First-principles data

| Crystal | Case | Method | Minimum optical phonon frequency ω_min at the Γ point (imaginary modes negative) [cm^-1] |
|---|---|---|---|
| hcp Cd | (10-10) plane strained biaxially by -3% | GGA-PBEsol | 16.56 |